Simulation summary

Compound & Symmetry & System & Method & Median free path (heat carriers) [nm] & Median speed (heat carriers) [km/s] & Median lifetime (heat carriers) [ps] \\
\hline
Nb1 Rh1 Sn1 & F-43m & 300 K & r2SCAN & 72 & 2.7 & 22 \\
Cu2 In2 S1 Te3 & C2 & 300 K & r2SCAN+rVV10 & 120 & 1.9 & 51 \\
N2 Sc4 Se3 & C2/m & 600 K & r2SCAN & 6.1 & 2.7 & 2.6 \\
Ca1 Se4 Sn1 Sr2 & P2/m & 300 K & r2SCAN+rVV10 & 14 & 1.9 & 6.7 \\